| crystal | symmetry | theory | result |
|---|---|---|---|
| Al2ZnAu6 | Fmmm, #69 | DFT-r2SCAN | C_abs/V of a small sphere in water (400–700 nm) 17 μm²/μm³; C_abs/V of a small sphere in water (700–1350 nm) 2.3 μm²/μm³ |
| Pd6ZnSi | I4/mmm | DFT-r2SCAN | Bader volume averaged over Pd sites 15.6 Å3; Bader volume averaged over Zn sites 9.6 Å3; Bader volume averaged over Si sites 10.7 Å3 |
| α-UNa3O4 | - | r2SCAN+U | net magnetization 0.00 Bohr magnetons per atom |
| AlLa2CaN | P4/mmm, #123 | r2SCAN+rVV10 | atomic volume 25.3 Å³/atom |
| Ga4Pr9 | I4/m, #87 | DFT-r2SCAN | C_abs/V of a small sphere in water (400–700 nm) 15 μm²/μm³; C_abs/V of a small sphere in water (700–1350 nm) 4.5 μm²/μm³ |
| C8H10N2OS | P-1 | r2SCAN+rVV10 | pressure derivative of the band gap -107 meV/GPa; theoretical change in band gap per unit volumetric strain 1.40 eV; theoretical volume deformation potential of the minimum direct band gap 1.29 eV; bulk modulus under hydrostatic loading 13.1 GPa |
| InBa2Te4 | P-1, #2 | r2SCAN+rVV10 | atomic volume 38.3 Å³/atom |
| MoGdN3 | C2/c, #15 | DFT-r2SCAN | net magnetization 0.00 Bohr magnetons per atom |
| Tl2TbTmS4 | P2/m | r2SCAN+rVV10 | m_e* at 9° from the ab-plane normal 0.62 m_e; electron effective mass at 9° from the a axis 1.1 m_e; m_e* along b 1.1 m_e |
| Hf2MnRu | P4/mmm | DFT-r2SCAN | net magnetization 0.45 Bohr magnetons per atom |
| ZnAuCaBa | Amm2, #38 | DFT-r2SCAN | density of states at the Fermi level with spin-orbit coupling 0.64 per eV per atom |
| C34H22F4 | P-1, #2 | r2SCAN+rVV10 | hole effective mass m_h* at 5° to the [01−1] axis 0.64 m_e; hole effective mass m_h* at 4° to the [1−10] axis 4.2 m_e; hole effective mass m_h* at 15° to the [111] axis 7.7 m_e |
| V2CrSr3O9 | P-3m1, #164 | r2SCAN+U | Bader volume averaged over Sr sites 14.9 Å3; Bader volume averaged over Cr sites 7.3 Å3; Bader volume averaged over V sites 6.3 Å3; Bader volume averaged over O sites 11.7 Å3 |
| VHBr4 | C2/c, #15 | r2SCAN+U+rVV10 | E_form -0.73 eV atom⁻¹ |
| Ni4Ti2HfAs4 | Pm, #6 | DFT-r2SCAN | Bader volume averaged over Hf sites 13.1 Å3; Bader volume averaged over Ti sites 10.2 Å3; Bader volume averaged over Ni sites 12.6 Å3; Bader volume averaged over As sites 19.9 Å3 |
| Bi2SnAu4Sb | I4/mmm, #139 | r2SCAN+rVV10 | C_abs/V of a small sphere in water (400–700 nm) 6.6 μm²/μm³; C_abs/V of a small sphere in water (700–1350 nm) 1.7 μm²/μm³ |